DFT results

At the DFT (r2SCAN) level, Cu$_{23}$O$_{12}$ in P-3m1, No. 164 shows a ΔH$_{f}$ of -0.48 eV per atom.